Formula & Symmetry & System & Theory & Remark & Result \\
\hline
Bi$_5$SbSe$_3$Te$_6$ & - & 2D sheet & HISS+SOC & - & theoretical max. energy gap near E$_F$ 0.551 eV; theoretical gap between the highest occupied and lowest unoccupied levels 0.551 eV \\
Rh2Co3Ni & P3m1 & (11-20) surface, 3.9 Å film & r2SCAN meta-GGA & - & theoretical energy gap 0.00 eV \\
Nb$_3$MoRu$_2$ & P4/mmm, no. 123 & (110) surface, 4.5 Å film & r2SCAN meta-GGA & doubtful & density of states N(E) averaged over approximately E$_F$ ± 0.2 eV 0.885 states/eV per atom \\
GaIn$_4$AsPSb$_3$ & Pm, no. 6 & - & r2SCAN meta-GGA & - & formation enthalpy -0.25 eV atom⁻¹ \\
monoclinic RuP$_4$ & - & - & HSE06 hybrid DFT & - & formation enthalpy -0.61 eV atom⁻¹ \\
LiTlCl$_4$ & C2/m, no. 12 & 2D sheet, 1 layer & HSE06+BSE & - & E$_B$ of the lowest-lying direct exciton 1.966 eV; lowest bright exciton energy 1.898 eV \\
Ti$_6$InBi & Pm-3, no. 200 & neutral Bi-on-Ti antisite defect (BiTi), 32-atom cell & HSEsol & - & density of states N(E) averaged over approximately E$_F$ ± 0.4 eV 0.933 states/eV per atom \\
Y$_3$Zn$_2$Al$_7$ & R-3m, no. 166 & neutral Zn-on-Al antisite defect (ZnAl) (6-fold site), 48-atom cell & DFT-LDA & - & density of states N(E) averaged over approximately E$_F$ ± 0.4 eV 0.352 states/eV per atom \\
wurtz-stannite Cu$_2$FeSiS$_4$ & - & substitutional Ga impurity at the Si site (GaSi), 1 in 4 & PET-OMat-S (machine-learned potential) & - & energy of substitution -0.20 eV \\
Rb2Na2ThO4 & C2/m & neutral H interstitial, 27-atom cell & DFT (PBEsol) & - & theoretical max. energy gap near E$_F$ 1.717 eV; theoretical gap between the highest occupied and lowest unoccupied levels 0.000 eV \\
Zn2AlNO2 & Cmc21 & (100) surface, 9.5 Å film & HSE06 hybrid DFT & - & surface energy γ 0.84 J/m² \\
Hf3Te & P1 & Se substituting for Te, 1 in 8 & HSE06 hybrid DFT & - & density of states N(E) averaged over approximately E$_F$ ± 0.4 eV 0.479 states/eV per atom \\
Sc$_2$MnPt$_9$ & P4/mmm, no. 123 & neutral missing Pt atom (VPt) (site 4 of 4), 24-atom cell & DFT-LDA & - & density of states N(E) averaged over approximately E$_F$ ± 0.4 eV 0.699 states/eV per atom; spin polarization P close to the Fermi level 12.65 %; total spin moment per cell 7.878 μ_B; largest atomic spin magnetic moment 3.745 μ_B \\
La$_5$Ir$_2$ & C2/c, no. 15 & - & MACE-MPA-0 (machine-learned potential) & - & V/N 30.8 Å³/atom \\
Hg$_3$CdTe$_4$ & Pc, no. 7 & - & Stillinger-Weber (force field) & - & elastic Debye temperature θ$_D$ 149.3 K \\
Cu$_3$In & P6$_3$/mmc, no. 194 & (0001) surface, 10.7 Å film & PBEsol+D3(BJ) & - & density of states N(E) averaged over approximately E$_F$ ± 0.2 eV 0.358 states/eV per atom \\